Calculated properties

At the optB86b-vdW level, a two-dimensional structure of GeSe2 (P-3m1, #164) (layer count 2) shows a work function Φ of 5.72 eV.
At the DFT (LDA) level, ordered Ta0.25Nb0.75O2 (010) (Cmmm, #65) (7.0-Å-thick slab) shows a work function Φ of 4.36 eV.
According to DFT-PBEsol, the (100) surface of SrCuNiAs2 (I-4m2) (6.2 Å film) has a work function Φ of 3.75 eV.
At the DFT-PBEsol level, the (100) surface of Ni2GeSi (P21) (4.6 Å film) shows a work function Φ of 4.65 eV.